ZnCdHgMgTe₄ (No. 82) by an optimally tuned hybrid (PBE-based, with a spin-orbit correction) => calculated E_g,dir − E_g,fund (OT hybrid functional) 0.00 eV
Ba₁₂SrO₂₀ (No. 107) by r2SCAN => density 5.70 g/cm3, E_hull (compound itself excluded from the hull) 12 meV per atom, E_coh 4.85 eV atom⁻¹
Co₄NiTe₁₀ (010) surface (No. 58) by r2SCAN => meta-GGA (r2SCAN) adsorption energy for *F 0.04 eV
Al₇Zn₂Na₂P₉ (No. 44) by HSE06 => calculated direct gap E_g^dir 1.94 eV
Sc₂YCaSi₂S₂ (No. 59) by r2SCAN => G 62 GPa, Young's modulus (Y) 151 GPa
InPd₂Ni₂Ac₄La (No. 10) by r2SCAN => formation enthalpy -0.50 eV atom⁻¹
Nb₄TaGaO₁₂ (No. 65) by r2SCAN => density 6.52 g/cm3, E_coh 6.64 eV atom⁻¹, N(E_F) 0.199 per eV per atom
La2HfTaO7F (P-1), (010) surface, against: GaN by r2SCAN => IE (semilocal DFT) 7.11 eV, electron affinity E_ea calculated with a semilocal XC functional 2.42 eV
Tl₂WO₄ (thallium tungstate) (No. 70), (100) face by r2SCAN+rVV10 (remark: perhaps lowered by a distortion) => surface energy γ 0.28 J/m^2
CuPtK (No. 129) by r2SCAN+rVV10 => formation enthalpy 0.16 eV atom⁻¹
V₂CN (No. 194) by r2SCAN => G 226 GPa, Young's modulus (Y) 547 GPa
Pb₂Hg₂Ti₁₁B₁₆ (No. 187) by r2SCAN => formation enthalpy -0.85 eV atom⁻¹
Rb6Fe6SnSi17O48 (P1) by r2SCAN+U => maximum atomic magnetic moment μ_max 3.85 μB, μ_0M_s 0.00 T, min(E_non-FM) − E_FM -6 meV per magnetic atom
Bi₂O₃ (bismuth oxide) (No. 62) by r2SCAN+rVV10 => formation enthalpy -1.26 eV atom⁻¹; vs experiment: Bi2O3 (P21/c): formation enthalpy = -577.4 kJ/mol, or -1.197 eV/atom (298 K)
WV₃C₄ (No. 221), Hᵢ by r2SCAN (remark: in a cell of 16 atoms) => single-atom hydrogen binding energy in the host -1.35 eV, V(host + one H atom) − V(host) 3.0 Å³
Ta₃MnO₆ (101) surface (No. 71) by r2SCAN => surface energy γ 0.88 J/m^2